SrBa$_{3}$Sb$_{2}$O$_{9}$ in P$\bar{1}$, n-type carriers by r²SCAN with spin–orbit coupling -> Seebeck coefficient at 600 K and a carrier concentration of 1e+18 cm⁻³ -480 μV K⁻¹, Seebeck coefficient at 600 K and a carrier concentration of 1e+19 cm⁻³ -285 μV K⁻¹, Seebeck coefficient at 600 K and a carrier concentration of 1e+20 cm⁻³ -114 μV K⁻¹
ScLaBa$_{3}$S$_{6}$ in R$\bar{3}$c, n-type carriers by HSE06 with spin–orbit coupling -> Seebeck coefficient at 600 K and a carrier concentration of 1e+18 cm⁻³ -709 μV K⁻¹, Seebeck coefficient at 600 K and a carrier concentration of 1e+19 cm⁻³ -510 μV K⁻¹, Seebeck coefficient at 600 K and a carrier concentration of 1e+20 cm⁻³ -311 μV K⁻¹, Seebeck coefficient at 600 K and a carrier concentration of 1e+21 cm⁻³ -101 μV K⁻¹
CaNa$_{2}$P$_{4}$O$_{12}$ in P4/nbm, n-type carriers by HSE06 with spin–orbit coupling -> Seebeck coefficient at 600 K and a carrier concentration of 1e+18 cm⁻³ -496 μV K⁻¹, Seebeck coefficient at 600 K and a carrier concentration of 1e+19 cm⁻³ -300 μV K⁻¹, Seebeck coefficient at 600 K and a carrier concentration of 1e+20 cm⁻³ -126 μV K⁻¹
BeZnS$_{2}$ in Cm, n-type carriers by HSE06 with spin–orbit coupling -> Seebeck coefficient at 600 K and a carrier concentration of 1e+18 cm⁻³ -573 μV K⁻¹, Seebeck coefficient at 600 K and a carrier concentration of 1e+19 cm⁻³ -376 μV K⁻¹, Seebeck coefficient at 600 K and a carrier concentration of 1e+20 cm⁻³ -192 μV K⁻¹, Seebeck coefficient at 600 K and a carrier concentration of 1e+21 cm⁻³ -58 μV K⁻¹